Calculated properties

ordered Sn0.25Si0.75O2 (Immm, orthorhombic) by SevenNet-l3i5 (machine-learned potential) => lowest optical phonon at the zone centre (negative if imaginary) 87.07 cm⁻¹
EuNi5P3 (Cmcm, orthorhombic) by PBE+U => largest spin moment on one atom 6.680 μB
Ni2HgSn (P-3m1, trigonal) by DFT (PBE) => density of states within about 0.4 eV of the Fermi level 0.625 states/eV per atom
Na2Hf2O5 (P4/mmm, tetragonal) by SevenNet-l3i5 (machine-learned potential) => volume 14.3 Å³/atom
Pb2SnTiO6 (R3m, rhombohedral), uniaxially strained by +1.6% along [0001] by PET-OMat-S (machine-learned potential) => volume 13.7 Å³/atom
ordered ZnS0.5Se0.5 (P3m1, trigonal) by DFT (PBEsol) => volume 20.7 Å³/atom
In4Se3S, sheet by DFT (PBEsol) (remark: doubtful) => hole mass (harmonic mean over directions) 3.593 m_e
ordered AlSe0.25S0.75 (Pm, monoclinic) by SevenNet-l3i5 (machine-learned potential) (remark: doubtful: it relaxed to a cell whose proportions differ from the given one's by over 8%) => bulk modulus 38 GPa
HfTaSe4, 2D sheet by DFT (LDA) => work function 5.15 eV
MgSnTa2O8 (Amm2, orthorhombic) by AM05 => volume 13.8 Å³/atom
Cr2CN (P4/mmm) by SevenNet-l3i5 (machine-learned potential) (remark: not the ground state) => shear modulus (Hill average) 59.73 GPa, Young's modulus (Hill average) 167.4 GPa, elastic constant C11 366.8 GPa, elastic constant C12 284.7 GPa, elastic constant C13 196.0 GPa, elastic constant C33 451.4 GPa
CdNi2F8 (I422, tetragonal) by PBE+U => largest spin moment on one atom 1.150 μB